Computed values

C20H16 (P-1, No. 2)
functional: r²SCAN+rVV10
calculated E_g: 3.02 eV